Simulation summary

According to r2SCAN, Pd at the Σ13 (510)[001] symmetric tilt grain boundary in bcc Mo (one solute atom per 0.76 nm²) (remark: not checked against measurements) has a surface segregation energy from a substitutional site in bulk Mo, solute at its most stable site on either fracture surface (negative if bound) of -2.25 eV.
At the r2SCAN level, F at the coincidence interface of Mo(110) with TiN(001) (one solute atom per 0.84 nm², matched at 12:10 surface cells, rotated by 26.2°, TiN strained by -1.9% and -4.1%) (remark: not checked against measurements; an idealized interface, with no sites tried inside the TiN; the fracture surfaces are metastable) shows a surface segregation energy E_seg^surf relative to substitution in bulk Mo, solute on the Mo fracture surface (negative if bound) of -5.84 eV.
According to r2SCAN, P segregant at the Ta-terminated Mo(110)/WC-type TaN(0001) coincidence interface (Γ = 1/1.05 atoms/nm², 15:14 interface supercell, twisted by 0.4°, TaN lattice strained 1.4% and -0.7%) (remark: not checked against measurements; an idealized interface, with no sites tried inside the TaN; the host has moments that may be an artifact) has a surface segregation energy E_seg^surf relative to substitution in bulk Mo, solute on the Mo fracture surface (negative if bound) of -2.48 eV.
According to r2SCAN, W segregant at the coincidence interface between Mo(110) and β-Si₃N₄(0001) (Γ = 1/1.05 atoms/nm², 15:2 interface supercell, twisted by 19.5°, Si₃N₄ lattice strained 3.6% and 1.5%) (remark: not checked against measurements; an idealized interface, with no sites tried inside the Si3N4; may not be fully relaxed; includes a transfer of charge that parted faces wouldn't have) has a ΔE_seg^s, bulk Mo substitutional site → Si₃N₄ fracture surface (negative if segregation is favored) of 1.89 eV.
At the r2SCAN level, P at the coincidence interface of Mo(110) with Si-terminated 3C-SiC(111) (one solute atom per 0.84 nm², matched at 6:5 surface cells, rotated by 19.5°, SiC strained by 2.3% and 0.2%) (remark: not checked against measurements; an idealized interface, with no sites tried inside the SiC) shows a surface segregation energy E_seg^surf relative to substitution in bulk Mo, solute on the Mo fracture surface (negative if bound) of -2.61 eV.
At the r2SCAN level, Ti solute at the CSL-matched Mo(110)‖Ru(0001) interface (one solute atom per 1.05 nm², with Ru strained 3% and 0.9% to fit a 15:16 surface-cell match at 24.7° rotation) (remark: not checked against measurements; an idealized interface, with no sites tried inside the Ru) shows a surface segregation energy of the solute at the Ru fracture surface relative to a substitutional site in bulk Mo (negative = favorable) of 0.06 eV.
At the r2SCAN level, the Cu atom at the Mo/Ta coincidence interface with Mo(110) ∥ bcc Ta(110) (one solute atom per 0.63 nm², with Ta strained 1.1% and 1.1% to fit a 9:8 surface-cell match at 19.5° rotation) (remark: not checked against measurements; an idealized interface, with no sites tried inside the Ta; an atom of the conductor has entered the other material) shows a surface segregation energy of the solute at the Ta fracture surface relative to a substitutional site in bulk Mo (negative = favorable) of -2.16 eV.